Simulation summary

At the r2SCAN+rVV10 level, one He atom in porous carbon-doped oxide (SiCOH) with a methyl-to-silicon ratio of 2:3 (Si27C18O45H54 supercell) (at one supercell's bottleneck, with a closest He–H contact of 2.72 Å and its centre 2.62 Å from the nearest atom of the empty host) (remark: the glass is a bond-switching model) shows a length of the hop over the barrier of 2.8 Å, a largest net move of an atom of the glass in the hop over the barrier of 0.1 Å, a barrier of that single hop from its shallower side (at coarser settings) of 0.01 eV and a barrier of that single hop from its deeper side (at coarser settings) of 0.01 eV.

According to r2SCAN+rVV10, one H2 molecule in amorphous Si36F8O68 representing fluorosilicate glass (SiOF) with 7 at.% F (bottleneck of one cell, ring = 8 Si + 8 O, d(bottleneck center–nearest atom) = 2.4 Å in the unperturbed host, guest–host d_min = 2.51 Å for H···O) (remark: the glass is a bond-switching model) has a length of the hop over the barrier of 4.6 Å, a largest net move of an atom of the glass in the hop over the barrier of 0.1 Å, a barrier of that single hop from its shallower side (at coarser settings) of 0.14 eV and a barrier of that single hop from its deeper side (at coarser settings) of 0.22 eV.

At the r2SCAN+rVV10 level, one HF molecule in densified non-crystalline SiO2 (bottleneck of one cell, ring = 10 Si + 10 O, d(bottleneck center–nearest atom) = 1.9 Å in the unperturbed host, guest–host d_min = 1.55 Å for H···O) (remark: the glass is a bond-switching model; a lower path may be missing) shows a length of the hop over the barrier of 4.2 Å, a largest net move of an atom of the glass in the hop over the barrier of 0.4 Å, a barrier of that single hop from its shallower side (at coarser settings) of 0.41 eV and a barrier of that single hop from its deeper side (at coarser settings) of 0.71 eV.

At the r2SCAN+rVV10 level, one triplet O2 molecule in amorphous Si36O75H6 cell representing SiO2 with one OH per six silicon atoms (single-cell bottleneck, ring: 7 Si + 7 O, centre to nearest atom of unperturbed glass: 2.12 Å, shortest contact: O–H 2.20 Å) (remark: the glass is a bond-switching model; the search can miss sites where the gas takes an electron or reacts) shows a length of the hop over the barrier of 6.4 Å, a largest net move of an atom of the glass in the hop over the barrier of 0.3 Å, a barrier of that single hop from its shallower side (at coarser settings) of 0.92 eV and a barrier of that single hop from its deeper side (at coarser settings) of 1.24 eV.

According to r2SCAN+rVV10, one CH4 molecule in a-SiC:H (42 at.% H, Si40C44H60) (bottleneck of the migration path in one cell (ring of 9 Si, 9 C), centred 1.53 Å from the nearest unperturbed host atom, with a shortest contact of 1.67 Å between H and H) (remark: the glass is a bond-switching model) has a length of the hop over the barrier of 5.1 Å, a largest net move of an atom of the glass in the hop over the barrier of 2.5 Å, a barrier of that single hop from its shallower side (at coarser settings) of 1.81 eV and a barrier of that single hop from its deeper side (at coarser settings) of 2.28 eV.

At the r2SCAN+rVV10 level, one He atom in PSG with a 1:8 P:Si atomic ratio (modeled as Si32P4O74) (bottleneck of one cell, ring = 6 Si + 6 O, d(bottleneck center–nearest atom) = 2.11 Å in the unperturbed host, guest–host d_min = 2.29 Å for He···O) (remark: the glass is a bond-switching model) shows a length of the hop over the barrier of 4.1 Å, a largest net move of an atom of the glass in the hop over the barrier of 0.2 Å, a barrier of that single hop from its shallower side (at coarser settings) of 0.10 eV and a barrier of that single hop from its deeper side (at coarser settings) of 0.23 eV.

At the r2SCAN+rVV10 level, one He atom in ZrO2 in the amorphous state (bottleneck of one cell, ring = 4 Zr + 4 O, d(bottleneck center–nearest atom) = 1.62 Å in the unperturbed host, guest–host d_min = 1.90 Å for He···O) (remark: a learned potential made the glass) shows a length of the hop over the barrier of 5.0 Å, a largest net move of an atom of the glass in the hop over the barrier of 0.2 Å, a barrier of that single hop from its shallower side (at coarser settings) of 0.91 eV and a barrier of that single hop from its deeper side (at coarser settings) of 1.39 eV.

According to r2SCAN+rVV10, one He atom in amorphous SiOCN (hydrogen content 11 at.%, cell composition Si40O40N18C10H14) (in the ring of 7 Si, 2 N and 5 O forming one cell's limiting constriction, whose centre lies 1.76 Å from the nearest atom of the undistorted network, shortest contact 2.18 Å for He···O) (remark: the glass is a bond-switching model) has a length of the hop over the barrier of 6.1 Å, a largest net move of an atom of the glass in the hop over the barrier of 0.0 Å, a barrier of that single hop from its shallower side (at coarser settings) of 0.66 eV and a barrier of that single hop from its deeper side (at coarser settings) of 0.67 eV.